RPBE ΔSCF on r²SCAN+rVV10 geometries predicts that a surface Ti atom (bonded to 5 N and H, and to Si of the adsorbate; 0.1 Å below the adsorbate-free surface's top heavy atom) beside the adsorbed product of the step Si2H6 → SiH3* + SiH3* on pristine TiN(100) (coverage 0.86 × 10¹⁴ cm⁻²) (remark: its lab check passed, but had no case like this; its calibration, in a metal, may not carry over; the product may have lower forms) has a core-level Ti 2p3/2 binding energy (from the Fermi level, calibrated to one measured line) of 454.83 eV.

PBEsol ΔSCF on r²SCAN+rVV10 geometries predicts that a surface Ti atom (bonded to 5 O, and to O of the adsorbate; 0.7 Å below the adsorbate-free surface's top heavy atom) beside intact adsorbed CF3COOH on clean anatase TiO2(101) surface (coverage 0.86 × 10¹⁴ cm⁻²) (remark: its lab check passed, but had no case like this; its calibration, in a metal, may not carry over; less sure for a transition metal in a compound) has a core-level Ti 2p3/2 binding energy (from the vacuum level of the adsorbate-free surface, calibrated to one measured line) of 463.09 eV.

PBEsol ΔSCF on r²SCAN+rVV10 geometries gives a surface Ti atom (bonded to 9 Ti, and to N of the adsorbate; level with the adsorbate-free surface's top heavy atom; one of 2 alike) beside the adsorbed product of the step NH3 → NH2* + H* (NH3 dissociates at a bond to H) on bare Ti(0001) (coverage 0.84 per nm²) (remark: its lab check passed, but had no case like this; the product may have lower forms) a core-level Ti 2p3/2 binding energy (from the Fermi level, calibrated to one measured line) of 453.76 eV and a core-level Ti 2p3/2 binding-energy shift (relative to the substrate's own line) of 0.03 eV.

r²SCAN ΔSCF on r²SCAN+rVV10 geometries predicts that a surface Ti atom (bonded to 7 Si, and to C of the adsorbate; level with the adsorbate-free surface's top heavy atom) beside intact adsorbed BMe3 on bare C54-TiSi2(001) (coverage 0.64 per nm²) (remark: its lab check passed, but had no case like this; the thin slab distorts; the surface is metastable, as it has a lower form; its calibration, in a metal, may not carry over; a bond of the surface opens) has a core-level Ti 2p3/2 binding energy (from the Fermi level, calibrated to one measured line) of 453.96 eV.